At the TM level, a (001) film of CaPtH4 (about 10 Å thick (on the ordered crystal's own axes)) shows an ionization potential of 6.1 eV.

At the r²SCAN level, the (112̄0) surface of rhombohedral AuPt₂Ru [R3̄m, #166] (film 4.1 angstroms in thickness) shows a density of states within about 0.2 eV of the Fermi level of 1.348 states/eV per atom.

According to optB88-vdW, an As-on-Al substitution (As_Al) in D0c AlPt₃ (site fraction 1/8) has a density of states within about 0.4 eV of the Fermi level of 0.473 states/eV per atom.

According to vdW-DF2, monoclinic Al₃InN₇Sc₃ [Cm, #8] has a theoretical widest gap near the Fermi level of 1.540 eV and a theoretical gap between filled and empty levels of 1.540 eV.

At the HISS level, the (100) surface of monoclinic Cu₂S₃Zr [C2/m, #12] (film 9.1 angstroms in thickness) shows a theoretical smallest direct gap of 2.413 eV.

According to r²SCAN, rhombohedral AlCr₃FeMgO₈ [R3m, #160] (remark: not the ground state) has a largest spin moment on one atom of 3.436 μB.

According to PET-OMAD-S+D3(BJ) (machine-learned potential), monoclinic Br₆K₅Rb [Cm, #8] has a bulk modulus of 18 GPa.

At the HSE level, a B-on-C substitution (B_C) in rhombohedral C₃OSc₈Se₃ [R3̄m, #166] (site fraction 1/6) shows a substitution energy of 1.0 eV.

At the HSE level, the (100) surface of InMnF3 [Ama2] (8.1 Å film) (remark: not the ground state) shows a theoretical band gap of 3.3 eV.

At the r²SCAN level, tetragonal GaNiRuV [I4̄m2, #119] shows a volume of 13 Å³ per atom.

At the HSE level, the (100) surface of monoclinic Ag₂SeTe₂ [C2/m, #12] (film 6.9 angstroms in thickness) shows a density of states within about 0.2 eV of the Fermi level of 0.503 states/eV per atom.

At the HSE level, a thin film exposing the (010) face of AuCa₂Pd (~9 Å thick, indexed on the ordered crystal's axes) shows a work function of 3.0 eV.

According to PET-OMat-S (machine-learned potential), rhombohedral Au₃Sr [R3̄m, #166] has a volume of 25 Å³ per atom.

At the HSE level, an Ir-on-Si substitution (Ir_Si) in 1T-silicon ditelluride (site fraction 1/9) shows a density of states within about 0.4 eV of the Fermi level of 0.246 states/eV per atom.

At the TASK level, the (010) surface of monoclinic AlGa₅N₃Sb₃ [Cm, #8] (film 11.1 angstroms in thickness) shows a theoretical band gap of 1.5 eV.

According to vdW-DF-C09, the (010) surface of WV2IrO8 [Imm2] (9.9 Å film) has a work function of 5.1 eV.

At the BEEF-vdW level, the (11-20) surface of Ta2CN [P-6m2] (6.0 Å film) shows a density of states within about 0.2 eV of the Fermi level of 0.594 states/eV per atom.

At the OFR2 level, Sb substituting for Nb in A15 Nb3Sn [Pm-3n] (1 in 24) shows a density of states within about 0.4 eV of the Fermi level of 0.924 states/eV per atom.

At the HSE level, the (100) surface of tetragonal PbTe₂ [I4/mcm, #140] (film 3.4 angstroms in thickness) shows a density of states within about 0.2 eV of the Fermi level of 0.380 states/eV per atom.

According to PET-MAD-S 1.6 (machine-learned potential), cubic Ge₂NSc₆ [Fm3̄m, #225] has a volume of 18 Å³ per atom.

At the GGA-PBEsol level, monoclinic BrCaClH₄O₂ [Cm, #8] shows a density of 2.030 g/cm³, a mean distance to the nearest neighbour of 1.407 Å, a lattice constant a of 9.173 Å, a lattice constant b of 8.911 Å, a lattice constant c of 4.138 Å and a β of the conventional cell of 112.2 °.

According to mBEEF, AuCu5 [Cmmm] (remark: doubtful: it includes the strain energy of another functional's geometry) has a formation energy of -0.1 eV per atom.

At the LDA level, Zr substituting for Ti in D019 Ti3In [P63/mmc] (1 in 18) shows a density of states within about 0.4 eV of the Fermi level of 1.314 states/eV per atom.

According to GW (G₀W₀@r2SCAN), trigonal H₆K₂NaRh [P3̄m1, #164] has a theoretical widest gap near the Fermi level of 4.836 eV and a theoretical gap between filled and empty levels of 4.836 eV.

According to GGA-PBEsol, the (100) surface of Nb2Si [I4/mcm] (12.3 Å film) has a surface energy of 3.2 J/m².

At the vdW-DF level, a neutral In vacancy (4-fold site) in In2Ga4N5As [P3] (36-atom cell, from the pure elements) (remark: doubtful: it includes the strain energy of another functional's geometry) shows a formation energy of 5.2 eV.

At the r2SCAN+D4 level, Te substituting for I (3-fold site) in Cs2Li3I5 [C2/m] (20% Te) shows a net spin moment of the cell of 1 μB and a largest spin moment on one atom of 0.490 μB.

At the LDA level, the (001) surface of Fe [Fm-3m] (3.4 Å film) (remark: doubtful) shows a largest spin moment on one atom of 2.566 μB.

At the BEEF-vdW level, tetragonal CrMn₃V₄ [P4/mmm, #123] (remark: doubtful: the average over energy may be far from the value at the Fermi level itself, and can even change the other way) shows a density of states within about 0.4 eV of the Fermi level of 0.601 states/eV per atom.

According to OFR2, the (0001) surface of hexagonal Al₃Rh [P6₃/mmc, #194] (film 7.7 angstroms in thickness) has a surface energy of 1.5 J/m².

According to SCAN, a Re-on-Os substitution (Re_Os) in rhombohedral H₆Li₄Os [R3̄c, #167] (site fraction 1/4) has a theoretical widest gap near the Fermi level of 2.249 eV and a theoretical gap between filled and empty levels of 0.000 eV.

At the vdW-DF-cx level, the (11-20) surface of PdTe [R3m] (11.0 Å film) (remark: doubtful: it includes the strain energy of another functional's geometry) shows a surface energy of 0.7 J/m².